First-principles data

We ran transition-state theory on RPBE with r2SCAN+rVV10's prefactor on an individual Al adatom at the Zn(0001) B-step with triangular microfacets (remark: the same calculation in r2SCAN+rVV10 missed its lab check on barriers; the adatom is metastable, as it's lower once it enters or rearranges the surface; probably depends on the cell's size; the prefactor is assumed, and may be tenfold off; only a scale, as the barrier is under 3 kT) and found that its on-terrace surface-diffusion hopping rate per path at 250 °C is 3.9e+11 s⁻¹ and its on-terrace surface-diffusion hopping rate per path at 400 °C is 6.6e+11 s⁻¹.
We ran transition-state theory on r2SCAN+rVV10 with PBEsol's prefactor on an individual Ir adatom at the Pt(111) B-step with triangular microfacets (remark: this method missed its lab check on barriers; functionals disagree on its spin; the slab's magnetism may be an artefact) and found that its on-terrace surface-diffusion hopping rate per path at 25 °C is 1.6e+07 s⁻¹, its on-terrace surface-diffusion hopping rate per path at 100 °C is 1.7e+08 s⁻¹, its on-terrace surface-diffusion hopping rate per path at 250 °C is 2.7e+09 s⁻¹ and its on-terrace surface-diffusion hopping rate per path at 400 °C is 1.2e+10 s⁻¹.
When the Al monomer at an A step (square microfacet) on Rh(111) is calculated with transition-state theory on PBEsol (remark: the same calculation in r2SCAN+rVV10 missed its lab check on barriers), the on-terrace surface-diffusion hopping rate per path at 25 °C is 2e+09 s⁻¹, the on-terrace surface-diffusion hopping rate per path at 100 °C is 9.1e+09 s⁻¹, the on-terrace surface-diffusion hopping rate per path at 250 °C is 5.2e+10 s⁻¹ and the on-terrace surface-diffusion hopping rate per path at 400 °C is 1.4e+11 s⁻¹.
When a single Rh adatom at a close-packed step of Ag(100) is calculated with transition-state theory on r2SCAN+rVV10 (remark: this method missed its lab check on barriers; the adatom is metastable, as it's lower once it enters or rearranges the surface), the on-terrace surface-diffusion hopping rate per path at 25 °C is 0.0025 s⁻¹, the on-terrace surface-diffusion hopping rate per path at 100 °C is 2.8 s⁻¹, the on-terrace surface-diffusion hopping rate per path at 250 °C is 8400 s⁻¹ and the on-terrace surface-diffusion hopping rate per path at 400 °C is 710000 s⁻¹.